We ran transition-state theory on rev-vdW-DF2//r2SCAN+rVV10 on the reaction ZrCp(NMe2)3 → C11H22N3Zr* + H* (by C-H scission; ZrCp(NMe2)3 = (cyclopentadienyl)tris(dimethylamido)zirconium) at a full inhibitor layer of butanethiol (bound by BuSH → C4H9S* + ½ H2; 6.1 per nm²) on bare W(110) (1.48 nm² cell, gas at 10 Pa) (remark: not checked against measurements; from a constrained structure, not a true saddle; the final products' energy is unknown; with estimated vibrations) and found that its log10 of the net rate per site in s⁻¹ at 150 °C, ignoring competing reactions is -87.8, its log10 of the net rate per site in s⁻¹ at 250 °C, ignoring competing reactions is -72.4 and its log10 of the net rate per site in s⁻¹ at 350 °C, ignoring competing reactions is -61.9.
When the reaction HfCp(NMe2)3 → Hf(C5H5)(NMe2)2* + NMe2* (HfCp(NMe2)3 = (cyclopentadienyl)tris(dimethylamido)hafnium) at a full inhibitor layer of octylphosphonic acid (bound by OctPO3H2 → PC8H18O3* + ½ H2; 5.7 per nm²) on bare Ru(0001) (1.57 nm² cell, gas at 10 Pa) is calculated with transition-state theory on r2SCAN+rVV10 (remark: not checked against measurements; a surface atom is drawn up, over an unknown barrier; from a constrained structure, not a true saddle; the final products' energy is unknown; with estimated vibrations), the log10 of the net rate per site in s⁻¹ at 150 °C, ignoring competing reactions is -125.5, the log10 of the net rate per site in s⁻¹ at 250 °C, ignoring competing reactions is -102.9 and the log10 of the net rate per site in s⁻¹ at 350 °C, ignoring competing reactions is -87.4.
When the reaction Hf(NMe2)4 → HfC8H24N4(H)* (in which the surface's O-H bond parts, with what it took from the surface in brackets; Hf(NMe2)4 = tetrakis(dimethylamido)hafnium) at a full inhibitor layer of FC6H4NH2 (bound by FC6H4NH2 + OH* → C6H5NF* + H2O; 3.3 per nm²) on a-HfO2 with a surface OH coverage of 6.7 per nm² (1.19 nm² cell, gas at 10 Pa) is calculated with transition-state theory on r2SCAN+rVV10 (remark: not checked against measurements; one patch of a glass that a learned potential made; the product can fall back, so it assumes a further step that takes 1 s; with estimated vibrations), the log10 of the net rate per site in s⁻¹ at 150 °C, ignoring competing reactions is -12.6, the log10 of the net rate per site in s⁻¹ at 250 °C, ignoring competing reactions is -14.2 and the log10 of the net rate per site in s⁻¹ at 350 °C, ignoring competing reactions is -15.2.
When the reaction O-H* + Ru(acac)2(CO)2 → O-Ru(acac)(CO)2* + Hacac (Ru(acac)2(CO)2 = bis(acetylacetonato)dicarbonylruthenium) at a full inhibitor layer of bis(dimethylamino)dimethylsilane (bound by SiMe2(NMe2)2 + H* → SiC4H12N* + C2H7N; 2.1 per nm²) on a-SiO2 with a surface OH coverage of 4.1 per nm² (1.45 nm² cell, gas at 10 Pa) is calculated with transition-state theory on optB88-vdW//r2SCAN+rVV10 (remark: not checked against measurements; from a constrained structure, not a true saddle; one patch of a glass that a learned potential made; the slab has a lower form; the top may be a constrained point on the way into the layer; with estimated vibrations), the log10 of the net rate per site in s⁻¹ at 150 °C, ignoring competing reactions is -15.1, the log10 of the net rate per site in s⁻¹ at 250 °C, ignoring competing reactions is -12.9 and the log10 of the net rate per site in s⁻¹ at 350 °C, ignoring competing reactions is -11.5.
We ran transition-state theory on rev-vdW-DF2//r2SCAN+rVV10 on the reaction Hf(NMe2)4 → C8H23HfN4* + H* (by C-H scission; Hf(NMe2)4 = tetrakis(dimethylamido)hafnium) at a full inhibitor layer of aniline (bound by aniline → C6H6N* + H*; 4.5 per nm²), less one molecule per cell, on bare C54-TiSi2(001) (1.57 nm² cell, gas at 10 Pa) (remark: not checked against measurements; assumes that the H is carried off; other bonds change too; the inhibitors move aside, over an unknown barrier; the slab has a lower form; with estimated vibrations) and found that its log10 of the net rate per site in s⁻¹ at 150 °C, ignoring competing reactions is -20.9, its log10 of the net rate per site in s⁻¹ at 250 °C, ignoring competing reactions is -18.3 and its log10 of the net rate per site in s⁻¹ at 350 °C, ignoring competing reactions is -16.5.
We ran transition-state theory on r2SCAN+rVV10 on the reaction hexyne → C6H10* (in which its C bonds to the surface's N; hexyne = 3-hexyne) on bare cubic TaN(100), distorted (1.54 nm² cell, gas at 10 Pa) (remark: this method missed its lab check on sticking probabilities; a structure isn't fully relaxed; the ideal slab's distortion is peculiar to this cell; the product can fall back, so it assumes a further step that takes 1 s; with estimated vibrations) and found that its log10 of the net rate per site in s⁻¹ at 150 °C, ignoring competing reactions is -3.5, its log10 of the net rate per site in s⁻¹ at 250 °C, ignoring competing reactions is -1.9, its log10 of the net rate per site in s⁻¹ at 350 °C, ignoring competing reactions is -1.8 and its log10 of the net rate per site in s⁻¹ at 450 °C, ignoring competing reactions is -1.8.
We ran transition-state theory on optB88-vdW//r2SCAN+rVV10 on the reaction [CH3O3S]* + Ru(tmm)(CO)3 → [CH3O3S]Ru(tmm)(CO)2* + CO (Ru(tmm)(CO)3 = tricarbonyl(trimethylenemethane)ruthenium) at a full inhibitor layer of methanesulfonic acid (bound by MeSO3H → CH3SO3* + ½ H2; 5.6 per nm²) on bare (100) face of TiN (1.78 nm² cell, gas at 10 Pa) (remark: not checked against measurements; its electronic state is in doubt; with estimated vibrations) and found that its log10 of the net rate per site in s⁻¹ at 150 °C, ignoring competing reactions is -17.3, its log10 of the net rate per site in s⁻¹ at 250 °C, ignoring competing reactions is -14.4 and its log10 of the net rate per site in s⁻¹ at 350 °C, ignoring competing reactions is -12.5.
When the reaction Mo(PhEt)(PhEt·H)* + H2 → MoH(PhEt)(PhEt·H)* + H* (with that H on an atom that held the fragment) on β-Si3N4(0001) with 6.0 OH and 6.0 NH per nm², carrying the product of O-H* + Mo(PhEt)2 → O-Mo(PhEt)(PhEt·H)* (1.50 nm² cell, gas at 10 Pa) is calculated with transition-state theory on HSE06-D3(BJ)//r2SCAN+rVV10 (remark: not checked against measurements; a by-product's leaving isn't counted; a lower path may exist; a product has no bond to the surface, and might desorb; other bonds change too; the product can fall back, so it assumes a further step that takes 1 s; the reference surface relaxed to a lower form; the slab has a lower form; the surface rearranged as it relaxed), the log10 of the net rate per site in s⁻¹ at 150 °C, ignoring competing reactions is -8.2, the log10 of the net rate per site in s⁻¹ at 250 °C, ignoring competing reactions is -6.1, the log10 of the net rate per site in s⁻¹ at 350 °C, ignoring competing reactions is -6.0 and the log10 of the net rate per site in s⁻¹ at 450 °C, ignoring competing reactions is -6.6.
We ran transition-state theory on optB88-vdW//r2SCAN+rVV10 on the reaction Ru(tmm)(CO)3 → Ru(tmm)(CO)2* + CO (Ru(tmm)(CO)3 = tricarbonyl(trimethylenemethane)ruthenium) at a full inhibitor layer of aniline (bound by aniline + OH* → C6H6N* + H2O; 4.3 per nm²), less one molecule per cell, on a-InGaZnO4 with a surface OH coverage of 6.9 per nm² (1.16 nm² cell, gas at 10 Pa) (remark: not checked against measurements; a higher saddle may lie on the way; one patch of a glass that a learned potential made; the slab has a lower form; with estimated vibrations) and found that its log10 of the net rate per site in s⁻¹ at 150 °C, ignoring competing reactions is -26.1, its log10 of the net rate per site in s⁻¹ at 250 °C, ignoring competing reactions is -21.2 and its log10 of the net rate per site in s⁻¹ at 350 °C, ignoring competing reactions is -17.9.
When the reaction O-H* + InMe3 → O-InMe2* + CH4 (InMe3 = trimethylindium) at a full inhibitor layer of (dimethylamino)trimethylsilane (bound by SiMe3(NMe2) + H* → SiC3H9* + C2H7N; 2.7 per nm²) on a-Al2O3 with a surface OH coverage of 7.2 per nm² (1.11 nm² cell, gas at 10 Pa) is calculated with transition-state theory on HSE06-D3(BJ)//r2SCAN+rVV10 (remark: not checked against measurements; from a constrained structure, not a true saddle; one patch of a glass that a learned potential made; the separated products may be too high; the slab has a lower form; with estimated vibrations), the log10 of the net rate per site in s⁻¹ at 150 °C, ignoring competing reactions is -5.4, the log10 of the net rate per site in s⁻¹ at 250 °C, ignoring competing reactions is -4.6 and the log10 of the net rate per site in s⁻¹ at 350 °C, ignoring competing reactions is -4.0.
We ran transition-state theory on rev-vdW-DF2//r2SCAN+rVV10 on the reaction Mo(CO)6 → Mo(CO)5* + CO* at a full inhibitor layer of acetic acid (bound by AcOH → C2H3O* + O* + ½ H2; 3.9 per nm²), less one molecule per cell, on bare Mo(110) slab (1.54 nm² cell, gas at 10 Pa) (remark: not checked against measurements; from a constrained structure, not a true saddle; no saddle was found; the product can fall back, so it assumes a further step that takes 1 s; with estimated vibrations) and found that its log10 of the net rate per site in s⁻¹ at 150 °C, ignoring competing reactions is 3.1, its log10 of the net rate per site in s⁻¹ at 250 °C, ignoring competing reactions is -0.4 and its log10 of the net rate per site in s⁻¹ at 350 °C, ignoring competing reactions is -2.8.
When the reaction MoOCl3* + H2 → MoHOCl2* + HCl on amorphous Ta2O5 with 4.7 OH per square nanometre, following O-H* + MoOCl4 → O-MoOCl3* + HCl (1.27 nm² cell, gas at 10 Pa) is calculated with transition-state theory on r2SCAN+rVV10 (remark: not checked against measurements; a lower path may exist; one patch of a glass that a learned potential made; the precursor's own reaction is doubtful; the slab has a lower form), the log10 of the net rate per site in s⁻¹ at 150 °C, ignoring competing reactions is -8.8, the log10 of the net rate per site in s⁻¹ at 250 °C, ignoring competing reactions is -6.7, the log10 of the net rate per site in s⁻¹ at 350 °C, ignoring competing reactions is -5.2 and the log10 of the net rate per site in s⁻¹ at 450 °C, ignoring competing reactions is -4.1.
When the reaction SiMe2Cl2 → SiC2H6Cl* + Cl* (SiMe2Cl2 = dichlorodimethylsilane) on bare Cu(111) (0.88 nm² cell, gas at 10 Pa) is calculated with transition-state theory on rev-vdW-DF2//r2SCAN+rVV10 (remark: this method missed its lab check on sticking probabilities; the product can fall back, so it assumes a further step that takes 1 s), the log10 of the net rate per site in s⁻¹ at 150 °C, ignoring competing reactions is -6.3, the log10 of the net rate per site in s⁻¹ at 250 °C, ignoring competing reactions is -5.9, the log10 of the net rate per site in s⁻¹ at 350 °C, ignoring competing reactions is -6.8 and the log10 of the net rate per site in s⁻¹ at 450 °C, ignoring competing reactions is -7.5.
We ran transition-state theory on optB88-vdW//r2SCAN+rVV10 on the reaction HfCl4 → HfCl3* + Cl* at a full inhibitor layer of (dimethylamino)trimethylsilane (bound by SiMe3(NMe2) + H* → SiC3H9* + C2H7N; 2.8 per nm²), less one molecule per cell, on Co native oxide surface model: wurtzite CoO(0001), 5.7 OH/nm², all bridging (1.40 nm² cell, gas at 10 Pa) (remark: not checked against measurements; the product can fall back, so it assumes a further step that takes 1 s; this method nearly closes the oxide's gap; with estimated vibrations) and found that its log10 of the net rate per site in s⁻¹ at 150 °C, ignoring competing reactions is 1.0, its log10 of the net rate per site in s⁻¹ at 250 °C, ignoring competing reactions is 1.0 and its log10 of the net rate per site in s⁻¹ at 350 °C, ignoring competing reactions is 1.1.
When the reaction CoCp2 → C10H9Co* + H* (by C-H scission; CoCp2 = bis(cyclopentadienyl)cobalt) at a full inhibitor layer of butanethiol (bound by BuSH → C4H9S* + ½ H2; 6.1 per nm²), less one molecule per cell, on bare Co(0001) slab (1.47 nm² cell, gas at 10 Pa) is calculated with transition-state theory on optB88-vdW//r2SCAN+rVV10 (remark: not checked against measurements; a higher saddle may lie on the way; an unconfirmed saddle; assumes that the H is carried off; its electronic state is in doubt; with estimated vibrations), the log10 of the net rate per site in s⁻¹ at 150 °C, ignoring competing reactions is -10.7, the log10 of the net rate per site in s⁻¹ at 250 °C, ignoring competing reactions is -8.9 and the log10 of the net rate per site in s⁻¹ at 350 °C, ignoring competing reactions is -7.7.
When the reaction O-[C3H9Si]* + Ru(EtCp)2 → O-Ru(EtCp)* + [C3H9Si]EtCp (Ru(EtCp)2 = bis(ethylcyclopentadienyl)ruthenium) at a full inhibitor layer of (dimethylamino)trimethylsilane (bound by SiMe3(NMe2) + H* → SiC3H9* + C2H7N; 2.5 per nm²) on amorphous RuO2 film on Ru(0001) bearing 3.8 OH/nm² (model of the native oxide on Ru) (1.57 nm² cell, gas at 10 Pa) is calculated with transition-state theory on optB88-vdW//r2SCAN+rVV10 (remark: not checked against measurements; from a constrained structure, not a true saddle; its electronic state is in doubt; one patch of a glass that a learned potential made; the final products' energy is unknown; with estimated vibrations), the log10 of the net rate per site in s⁻¹ at 150 °C, ignoring competing reactions is -42.0, the log10 of the net rate per site in s⁻¹ at 250 °C, ignoring competing reactions is -34.2 and the log10 of the net rate per site in s⁻¹ at 350 °C, ignoring competing reactions is -28.8.